DFT results

Formula  Symmetry  Theory  Largest principal value of the r2SCAN BTE lattice thermal conductivity tensor at room temperature [W/(m·K)]  Lattice thermal conductivity relative to bulk for a grain size of 50 nm at room temperature (dispersion-corrected r2SCAN) [%]
BaCaZnP₂  #36  r2SCAN+rVV10  3.87  55.9